First-principles data

* FrRb2Au3P2 (space group R-3m): r2SCAN+rVV10 formation energy -0.57 eV per atom
* sodium manganese oxide (Na$_{10}$Mn$_2$O$_9$) (space group P-1): r2SCAN+U mean Bader charge (Na) 0.86 e, mean Bader charge (Mn) 1.80 e, mean Bader charge (O) -1.35 e
* calcium palladium silicide (Ca$_2$Pd$_2$Si) (space group Fdd2): r²SCAN plasma frequency 2.01 eV, rms Fermi velocity 3.48 ×10⁵ m/s, resistivity times mean free path 47.7 ×10⁻¹⁶ Ω m², lowest plasma frequency 1.22 eV, highest plasma frequency 2.52 eV, resistivity times mean free path along best axis 33.4 ×10⁻¹⁶ Ω m²
* Ba$_4$PtCu$_3$ intermetallic (space group Pmm2): r²SCAN shear modulus 10.5 GPa, Young's modulus 26.7 GPa, Poisson ratio 0.27, density 6.07 g/cm³, hydrostatic bulk modulus 17.3 GPa, universal anisotropy index 2.0
* Rb$_6$Pd$_3$Br$_4$Cl$_8$ (space group Amm2): r2SCAN + SOC r2SCAN gap with the coupling 1.53 eV
* ordered Ni$_3$Sn$_{0.2}$Ge$_{0.8}$ (space group P4/mmm): r²SCAN magnetisation 0.033 T, spin polarisation at Fermi level -41 %
* sodium indium plutonium sulfide (Na$_4$InPu$_3$S$_8$) (space group R-3m): r²SCAN calculated band gap 0.00 eV
* Mg$_3$WRh$_4$ intermetallic (space group I4/mmm): r²SCAN nearest neighbours (Mg–Rh) 2.63 Å, nearest neighbours (W–Rh) 2.63 Å
* Sc$_2$SbSe (space group P-6m2): r²SCAN elastic constant (C11) 117 GPa, elastic constant (C12) 39.1 GPa, elastic constant (C13) 56.0 GPa, elastic constant (C33) 148 GPa, elastic constant (C44) 62.3 GPa
* Li3Mn2NpSe6 (space group C2/m): r²SCAN resistivity times mean free path along worst axis 85.0 ×10⁻¹⁶ Ω m², spin polarisation of current 100 %
* lanthanum iron nickel arsenide (La$_2$FeNi$_3$As$_4$) (space group P-4m2): r²SCAN shear modulus 57.5 GPa, Young's modulus 148 GPa, Poisson ratio 0.29, density 7.77 g/cm³, hydrostatic bulk modulus 115 GPa, universal anisotropy index 0.23
* yttrium iridium platinum germanide (YIrPtGe$_2$) (space group P4/nmm): r²SCAN plasma frequency 4.21 eV, rms Fermi velocity 5.83 ×10⁵ m/s, resistivity times mean free path 16.8 ×10⁻¹⁶ Ω m², lowest plasma frequency 2.64 eV, highest plasma frequency 4.80 eV, resistivity times mean free path along best axis 13.1 ×10⁻¹⁶ Ω m²
* C12H7Cl4NO2S (space group P-1): r2SCAN+rVV10 nearest neighbours (H–N) 1.02 Å, nearest neighbours (C–H) 1.08 Å, nearest neighbours (C–C) 1.38 Å, nearest neighbours (O–S) 1.43 Å, nearest neighbours (C–Cl) 1.72 Å
* ordered K$_{0.75}$Na$_{0.25}$Si (space group P2$_1$/c): r²SCAN electron density of states mass 1.3 m_e, effective density of conduction states at 300 K 3.7e+19 per cm³, distance to the next conduction band 0.16 eV, hole mass 1.4 m_e, hole density of states mass 2.6 m_e, effective density of valence states at 300 K 1.1e+20 per cm³
* Sr$_2$Ni$_2$GeN (space group Immm): r²SCAN formation energy -0.59 eV per atom
* orthopyroxene-type cobalt(II) metasilicate: r2SCAN+U shifted to the HSE06 gap refractive index at 589 nm (along a) 1.79, refractive index at 589 nm (along b) 1.78, refractive index at 589 nm (along c) 1.78
* Li5AlCl8 (space group Cmmm): r²SCAN energy above hull 8 meV/atom, cohesive energy 3.56 eV/atom, density 2.16 g/cm³
* potassium strontium neptunium chloride (KSr$_2$NpCl$_8$) (space group P2/m): r2SCAN+U quadrupole coupling size (Sr) 20.7 MHz, highest NQR line (Sr) 3.22 MHz
* iridium platinum boride (IrPt$_2$B$_2$) (space group C2/m): r²SCAN density 16.5 g/cm³
* LuO(IO$_3$) (space group Pca2$_1$): r2SCAN+rVV10 calculated least direct gap 2.84 eV, calculated band gap with spin-orbit coupling 2.62 eV
* hafnium iron silicide (Hf$_2$FeSi$_2$) (space group P4/mbm): r²SCAN nearest neighbours (Si–Si) 2.36 Å, nearest neighbours (Fe–Si) 2.48 Å, nearest neighbours (Hf–Si) 2.63 Å
* Pd$_6$Au$_5$Bi intermetallic (space group Immm): r²SCAN electrons per atom (filled shells, Bi 6p) 3.0, band centre from the Fermi level (filled shells, Bi 6p) -4.58 eV
* C10H12F6O6 (space group P21/c): r2SCAN+rVV10 electron mass (along b) 1.9 m_e, electron mass (at 6° from c) 35 m_e
* Pd(SeO$_3$)$_2$ (space group P2$_1$/c): r²SCAN electron mass (at 14° from the normal to the ab plane) 1.4 m_e, electron mass (along b) 1.6 m_e, electron mass (at 14° from a) 1.9 m_e